DFT results

PET-OMat-S (machine-learned potential) gives neutral Ga on the Ir site in Ga4ZnIr in I4/mcm, no. 140 (24-atom supercell, referenced to the pure elements) a formation energy of 1.63 eV.

DFT-PBEsol predicts that a neutral missing O atom in Ba2KO6I in R-3, no. 148 (30-atom supercell, referenced to the pure elements) has a formation energy of 2.43 eV.